C14H14MoO6 (P-1)
functional: r2SCAN+rVV10
electron mass (at 9° from [110]): 11 m_e
electron mass (at 13° from [10−1]): 28 m_e

ClEuH2O2 (P21/m)
functional: r2SCAN
electron mass (at 2° from a): 8.2 m_e
electron mass (along b): 20 m_e

Cs4NpPu3Se8 (R-3m)
functional: r2SCAN+rVV10
electron mass (in the ab plane): 8.9 m_e

TlCuPu2S4 (Cmcm)
functional: r2SCAN
electron mass (along a): 1.7 m_e
electron mass (along c): 29 m_e
electron mass (along b): 40 m_e

Ba2F8In (P-1)
functional: r2SCAN
electron mass (at 11° from [110]): 19 m_e

CaGaO2Br (C2/m)
functional: r2SCAN
electron mass (at 4° from a): 0.35 m_e
electron mass (along b): 0.39 m_e
electron mass (at 4° from the normal to the ab plane): 0.44 m_e

BeCu2SiTe4 (I-42m)
functional: r2SCAN+rVV10
electron mass (in the ab plane): 0.24 m_e
electron mass (along c): 0.43 m_e

As2K3Li3 (R-3m)
functional: r2SCAN+rVV10
electron mass (in the ab plane): 0.21 m_e
electron mass (along c): 0.25 m_e

InVSe2 (Cm)
functional: r2SCAN+rVV10
electron mass (along b): 0.81 m_e
electron mass (at 16° from the normal to the bc plane): 1.0 m_e
electron mass (at 16° from c): 3.9 m_e

Cs2MnSnTe4 (Fddd)
functional: r2SCAN+rVV10
electron mass (along c): 0.22 m_e
electron mass (along a): 0.43 m_e
electron mass (along b): 0.52 m_e

C12H10CdCl2N2O6 (P21/c)
functional: r2SCAN+rVV10
electron mass (along a): 3.8 m_e
electron mass (along b): 4.3 m_e
electron mass (normal to the ab plane): 28 m_e

ClSeSm (Pmmn)
functional: r2SCAN+rVV10
electron mass (along a): 0.63 m_e
electron mass (along c): 0.95 m_e
electron mass (along b): 1.0 m_e

AuCu2PS4 (I-42m)
functional: r2SCAN
electron mass (in the ab plane): 0.21 m_e
electron mass (along c): 0.23 m_e

Rb2ZrH6 (Ama2)
functional: r2SCAN
electron mass (along b): 1.1 m_e
electron mass (along a): 1.3 m_e
electron mass (along c): 3.5 m_e

Mg2SSe2Zn (Cmc21)
functional: r2SCAN
electron mass (along c): 0.21 m_e
electron mass (along b): 0.23 m_e
electron mass (along a): 0.23 m_e

AlCuF6 (R-3)
functional: r2SCAN
electron mass (in the ab plane): 19 m_e
electron mass (along c): 8.1 m_e